At the vdW-DF-cx level, monoclinic AlB2N3 [Cm, #8] (-2% [100] uniaxial strain) shows a theoretical band gap of 2.5 eV.